Simulation summary

r²SCAN gives CaCuO(AsO4) (P212121) an As–O nearest-neighbor distance of 1.67 Å, a Cu–O nearest-neighbor distance of 1.81 Å and a Ca–O nearest-neighbor distance of 2.38 Å.
r²SCAN gives La4AuGa3 (Pmm2) a NN Ga–Ga separation of 2.67 Å, an Au–Ga nearest-neighbor distance of 2.77 Å, a La–Au nearest-neighbor distance of 3.22 Å and a La–Ga nearest-neighbor distance of 3.22 Å.